First-principles data

[DFT-HSE06] ordered Mg0.2Zn0.8S [R3m]: theoretical band gap = 3.38 eV
[DFT (LDA)] MgRhZnGa [F-43m]: density of states N(E) averaged over approximately EF ± 0.2 eV = 0.369 states/eV per atom, mean Fermi velocity ⟨vF⟩ = 8.303 10⁵ m/s
[optPBE-vdW] Pb2Zn2Se3Te [Cm] (remark: doubtful): CBM effective mass = 0.24 m0
[PET-OMat-S (machine-learned potential)] ScTi2B6 [P6/mmm]: bulk modulus B0 = 219 GPa
[SevenNet-l3i5 (machine-learned potential)] Zr2Hf3Ir [R-3m]: modulus of rigidity (Hill average) = 28.86 GPa, isotropic Young's modulus in the Voigt–Reuss–Hill (VRH) scheme = 80.42 GPa, c11 = 161.0 GPa, c12 = 98.64 GPa, c13 = 107.7 GPa, c33 = 184.6 GPa
[RPA@r²SCAN] CuAl2-type RhZr2 (remark: doubtful: it includes the strain energy of another functional's geometry): E_form = -0.54 eV atom⁻¹
[rigid-ion Morse (force field)] Sr2GeO4 [P21/m], at 2 gigapascals: cell volume per atom = 16.0 Å^3/atom
[DFT-HSE06] Cu3Au-type Mn3Pt: lowest q = 0 optical phonon frequency ν_opt (minus sign if imaginary) = 116.8 cm-1